Calculated properties

formula, system, theory, remark, "solute binding energy relative to a substitutional site in bulk RuAl, negative if bound [eV]"
Ru substituting for Al at the Σ3 (111)[1-10] symmetric tilt grain boundary in CsCl-type RuAl, "substituting on the most open Al site, one antisite atom per 0.62 nm²", r2SCAN, not checked against measurements, -0.34